| crystal | symmetry | case | method | remark | result |
|---|---|---|---|---|---|
| Pd₃Cu (0001) | P6₃/mmc | 6.7 Å film | BEEF-vdW | doubtful | density of states within about 0.2 eV of the Fermi level 1.530 states/eV per atom |
| La2Ni2Ga | P4/mbm | - | PBEsol | - | density of states within about 0.2 eV of the Fermi level 0.680 states/eV per atom; elastic constant C11 74.59 GPa; elastic constant C12 77.43 GPa; elastic constant C13 66.28 GPa; elastic constant C33 114.0 GPa; elastic constant C44 41.04 GPa |
| V₈Mo (1 0 0) | I4/mmm | 17.9 Å film | r²SCAN | - | density of states within about 0.2 eV of the Fermi level 1.239 states/eV per atom |
| VFe₂Pt₂ | - | thin film exposing the (001) face, about 8 Å thick ({110} on the underlying tetragonal axes), with Ni for the outermost Pt | vdW-DF-C09 | doubtful | density of states within about 0.2 eV of the Fermi level 1.250 states/eV per atom; spin polarisation near the Fermi level -34.10 %; largest spin moment on one atom 2.617 μB |
| V₃Al | Cmmm | - | r²SCAN | - | density of states within about 0.2 eV of the Fermi level 1.169 states/eV per atom; mean Fermi velocity 2.755 10⁵ m/s |
| Sc₆Te₂Se | C2/m | - | r²SCAN | - | density of states within about 0.2 eV of the Fermi level 0.719 states/eV per atom |
| Sc₃Rh (0 1 0) | Pnma | 12.6 Å film | HSE12s | - | density of states within about 0.2 eV of the Fermi level 0.901 states/eV per atom |
| Sr2Ca | I4/mmm | (110) surface, 14.5 Å film | r2SCAN+D4 | - | density of states within about 0.2 eV of the Fermi level 1.256 states/eV per atom |
| Ta₄W₃Mo₄ (1 1 0) | C2/m | 13.3 Å film | r2SCAN+SOC | - | density of states within about 0.2 eV of the Fermi level 0.652 states/eV per atom |
| Hf4AuZnN2 | P-6m2 | - | PBEsol | - | density of states within about 0.2 eV of the Fermi level 0.472 states/eV per atom; shear modulus (Hill average) 81.49 GPa; Young's modulus (Hill average) 210.7 GPa; elastic constant C11 294.9 GPa; elastic constant C12 104.2 GPa; elastic constant C13 110.5 GPa |
| LaYAuZn | P4mm | - | SCAN+rVV10 | - | density of states within about 0.2 eV of the Fermi level 0.738 states/eV per atom; mean Fermi velocity 3.692 10⁵ m/s |
| ordered Zr₂CTe₀.₅Se₀.₅ | P-6m2 | - | HSEsol | - | density of states within about 0.2 eV of the Fermi level 0.179 states/eV per atom |
| ScAu₈Ga₂ (0 0 1) | C2/m | 6.5 Å film | HISS | - | density of states within about 0.2 eV of the Fermi level 0.292 states/eV per atom |
| Zr4CuSe4S4 | F-43m | (001) surface, 15.6 Å film | r2SCAN+SOC | - | density of states within about 0.2 eV of the Fermi level 0.249 states/eV per atom |
| MgPd₆Ag₅ (0 1 0) | Cmmm | 12.0 Å film | HSE06 | doubtful | density of states within about 0.2 eV of the Fermi level 0.270 states/eV per atom |
| ZrIrAs (1 0 0) | Imm2 | 6.2 Å film | PBEsol | - | density of states within about 0.2 eV of the Fermi level 0.509 states/eV per atom |